First-principles data

Q: What does DFT-r2SCAN give for CuIn2Ge2P5 (C2)?
A: The density is 4.57 g/cm³, the energy above competing phases is 28 meV/atom and the cohesive energy is 3.55 eV/atom.

Task: estimate the r²SCAN+D4 result for monoclinic LaIO4 (Pc).
Answer: density 5.91 g/cm³ and energy above competing phases 24 meV/atom

Q: What does DFT-r2SCAN give for cubic lithium technetium oxide (LiTcO4) (Fd-3m)?
A: The density is 3.49 g/cm³, the energy above competing phases is 51 meV/atom and the cohesive energy is 4.94 eV/atom.

Q: What does DFT-r2SCAN give for Cs3AuO (P63/mmc)?
A: The density is 5.38 g/cm³, the energy above competing phases is -21 meV/atom and the cohesive energy is 2.51 eV/atom.

Task: estimate the r²SCAN+D3 result for trigonal SrCd2Br3Cl3 (P31m).
Answer: density 4.17 g/cm³ and energy above competing phases 52 meV/atom

Task: estimate the DFT-r2SCAN result for tetragonal Nb3As2Se5 (P4_2/mnm).
Answer: density 7.12 g/cm³, energy above competing phases 64 meV/atom and cohesive energy 4.55 eV/atom

Q: What does DFT-r2SCAN give for orthorhombic SrGeTeS (Pmn2_1)?
A: The density is 4.73 g/cm³, the energy above competing phases is 99 meV/atom and the cohesive energy is 3.89 eV/atom.

Q: What does DFT-r2SCAN give for orthorhombic intermetallic FrNa2 (Imma)?
A: The density is 2.38 g/cm³ and the states at Fermi level is 0.542 per eV per atom.